First-principles data

In experiments on Rb (bcc, Im-3m), the shear modulus is 0.91 GPa (298 K), the Young's modulus is 2.35 GPa (298 K) and the Poisson's ratio is 0.292. According to PBEsol, hcp rubidium has a density of states within about 0.2 eV of the Fermi level of 0.887 states/eV per atom, a mean Fermi velocity of 6.691 10⁵ m/s, a shear modulus (Hill average) of 0.70 GPa, a Young's modulus (Hill average) of 1.95 GPa, an energy relative to the bcc structure of 3.49 meV/atom and a Poisson's ratio (Hill average) of 0.389.
According to LDA, δ-Al3Pd2 (under +3.38% shear between [0001] and [11-20]) has a density of states within about 0.2 eV of the Fermi level of 0.234 states/eV per atom.
At the r²SCAN level, CoFePt2 (P4/mmm) (keeping the MoCoPt2 lattice) shows a density of states within about 0.2 eV of the Fermi level of 0.427 states/eV per atom, a mean Fermi velocity of 5.706 10⁵ m/s, a spin polarisation near the Fermi level of -30.72 % and a largest spin moment on one atom of 3.331 μB.
According to revTPSS, MnNb2Zr (P4/mmm) (under uniaxial strain of +4.5% in the [110] direction) has a density of states within about 0.2 eV of the Fermi level of 0.938 states/eV per atom and a mean Fermi velocity of 3.610 10⁵ m/s.
According to r2SCAN+SOC, InPt2U (Fm-3m) (remark: not the ground state) has a density of states within about 0.2 eV of the Fermi level of 1.119 states/eV per atom, a largest spin moment on one atom of 1.937 μB and a largest orbital moment on one atom, in size of 1.024 μB.
According to TM, Cd6LaSc (P4/mmm) has a density of states within about 0.2 eV of the Fermi level of 0.400 states/eV per atom.
According to rSCAN, Pt2AgCuAl6 (P3m1) has a density of states within about 0.2 eV of the Fermi level of 0.187 states/eV per atom.
According to r²SCAN, BC2V6 (R-3) (biaxial ε∥ = -0.5%, (0001) plane) has a density of states within about 0.2 eV of the Fermi level of 0.702 states/eV per atom, an energy relative to the unstrained cell of 0.921 meV/atom and a mean in-plane stress, positive in tension of -2.669 GPa.